Calculated properties

Task: estimate the hybrid DFT (HSE06) result for interstitial Y in diamond cubic Si (spin-polarized, total moment 1 μB at charge state +2 and 2 μB at charge state +1) (remark: the spin is unsure; from an extrapolated curve; such barriers missed their lab check, and real ones can be far lower).
Answer: ΔE_b for electron capture, q = +2 (classical, from potential energy curves along the configuration coordinate) 1.12 eV and classical activation energy for hole capture at charge +1, from the CC diagram 1.38 eV

Task: estimate the LAK on r2SCAN geometries result for an O atom (bonded to 3 In and 1 Zn at 2.04 to 2.26 Å) in non-crystalline In-Zn oxide of metal composition In:Zn = 1:3 (sample 4, generated by quenching, no defect introduced) (remark: such values missed their lab check; a learned potential made the glass).
Answer: nuclear quadrupole coupling constant C_Q of ¹⁷O 2.36 MHz

Q: What does DD-RSH-CAM give for Sb on Mg's site in rutile MgF2 in P42/mnm?
A: The shortest Sb–F separation, defect charge +3 is 1.85 Å, the off-centre displacement of the Sb atom at charge +3 is 0.01 Å, the shortest Sb–F separation, defect charge +1 is 2.05 Å, the off-centre displacement of the Sb atom at charge +1 is 0.21 Å, the shortest Sb–F separation, defect charge 0 is 2.18 Å and the off-centre displacement of the Sb atom at charge 0 is 0.01 Å.

Task: estimate the PBE0-D3(BJ)/SMD//B3LYP-D4 result for the aqueous cleavage of the Si-O bond of Si(OH)2-O in the ring Si(OH)2O(Si(OH)2O) (a cluster model of strained SiO2) by acid hydrolysis with H3O⁺ (associative pathway, 3 additional explicit waters, etchant concentration 1 mol/L) (remark: this method missed its lab check; probably too high, as the hydronium must stay beside the bond).
Answer: ΔG_RC relative to isolated reactants (T = 25 °C) 25.9 kJ/mol, ΔG of TS1 for Si-O bond formation at 25 °C with respect to the separate reactants 36.8 kJ/mol, Gibbs free energy change for forming the intermediate adduct from the separated reactants at 25 °C 35.8 kJ/mol and free energy of the product complex with respect to the isolated reactants at 25 °C -56.9 kJ/mol